Simulation summary

We ran a mean-field microkinetic model on r2SCAN+rVV10//rev-vdW-DF2 (worse than guessing on published processes) on thermal ALD of Ru on Ru(0001) from Ru(CH2CHCHCH2)(PhEt), then chd (doses: 10 Pa for 2 s then 100 Pa for 10 s, with 5 s purges, PhEt: ethylbenzene, chd: 1,3-cyclohexadiene) (remark: this model missed its lab check; the precursor already loosens a ligand as it lands; the model has no sink for the precursor's carbon, so any that stays limits growth; no growth of Ru, with solid C favoured; that may be false, as this functional puts deposition too far uphill) and found that its net growth per cycle (GPC) of Ru at 100 °C is 0.00 atoms/nm², its net growth per cycle (GPC) of Ru at 200 °C is 0.00 atoms/nm², its net growth per cycle (GPC) of Ru at 300 °C is 0.00 atoms/nm² and its net growth per cycle (GPC) of Ru at 400 °C is 0.0073 atoms/nm².